Computed values

crystal	symmetry	case	theory	result
Ba2CePtO6	Fm-3m	-	r2SCAN meta-GGA	modulus of rigidity (G) 67 GPa; Young's modulus 176 GPa
hexagonal Hf3VB8	P6/mmm, No. 191	(10-14) surface	DFT-LDA	surface formation energy 3.18 J m-2